Computed values

r2SCAN meta-GGA run on Zn7Al22O40 in C2 finished: ρ = 4.31 g cm⁻³, formation energy ΔEcp relative to the most competing phases = 27 meV atom⁻¹, cohesive energy per atom = 5.93 eV per atom
r2SCAN meta-GGA run on PaTaC2(1 1 0) in Pnma, no. 62 finished: surface energy γ = 2.56 J m-2
r2SCAN meta-GGA run on Fe6AlGe in P-6m2, no. 187 finished: volume per atom = 12.2 Å³ per atom
r2SCAN meta-GGA run on SrAl2ThO6 in Cmcm finished: modulus of rigidity (G) = 129 GPa, Young's modulus = 318 GPa
r2SCAN meta-GGA run on Sr2CoTaO6 in Cm, no. 8 finished: net magnetization = 0.00 μB per atom
r2SCAN+rVV10 run on BaSnAs2(1 0 0) in I4/mcm, no. 140 finished: surface energy γ = 0.67 J m-2
r2SCAN meta-GGA run on TaC in P63/mmc finished: E_form = -0.67 eV per atom; vs experiment: TaC (phase not stated): formation enthalpy = -144.1 kJ/mol (single crystal, 298.15 K, extrapolated to x = 1 from TaC_x data, oxygen bomb calorimetry)
r2SCAN meta-GGA run on RbBaHf6N9 in Imm2, no. 44 finished: modulus of rigidity (G) = 67 GPa, Young's modulus = 176 GPa